First-principles data

- ordered Ba0.5Sr0.5Sc2O4 [P-31m]: r²SCAN theoretical band gap 4.72 eV
- Sn2AlAu4Ag [Pmm2]: r²SCAN energy of formation -0.01 eV per atom
- In2MgP2 [P6_3/mmc]: PBEsol+D3(BJ) energy of formation -0.28 eV per atom
- WSe2 [Pa-3], at 8 GPa: OFR2 density of states within about 0.4 eV of the Fermi level 1.088 states/eV per atom
- Sr2PdLiAs2 [Pmmn]: GGA-PBEsol density 5.229 g/cm³, mean distance to the nearest neighbour 2.734 Å, lattice constant a 4.279 Å, lattice constant b 8.599 Å, lattice constant c 7.569 Å
- NbLiO3 [R-3c], on the lattice of LiUO3: GGA-PBEsol elastic constant C33 197.7 GPa, elastic constant C44 95.06 GPa, Poisson's ratio (Hill average) 0.036, longitudinal speed of sound in a polycrystal 6.259 km/s, transverse speed of sound in a polycrystal 4.342 km/s, elastic Debye temperature 602.6 K [measured: unstrained NbLiO3 (R3c): Poisson's ratio 0.25, longitudinal speed of sound 6.57 km/s (acoustic velocity for backward Brillouin scattering), transverse speed of sound 3600 m/s (single crystal, quasi-shear wave, about 5 deg from Z axis in Y-Z plane), Debye temperature 583 K (4 to 10 K, calorimetric, niobium-rich crystal, heat capacity)]
- Mo2PbAg2O8 [R-3m]: AM05 (remark: doubtful: it includes the strain energy of another functional's geometry) energy of formation -1.42 eV per atom
- LaLiSe2 [R-3m]: HSE (remark: without LO-TO splitting) top optical phonon 237 cm⁻¹
- HfTaW6S12Se4 [Imm2], at 0.5 GPa: rev-vdW-DF2 theoretical band gap 0.00 eV
- C20F18 [C2]: rVV10 bulk modulus 14 GPa
- Al2Fe5Cr [I4/mmm]: rVV10 density of states within about 0.2 eV of the Fermi level 0.880 states/eV per atom, spin polarisation near the Fermi level 44.77 %, largest spin moment on one atom 2.192 μB
- CuV3Zr2 [R-3m]: PET-OMat-S (machine-learned potential) energy of formation -0.01 eV per atom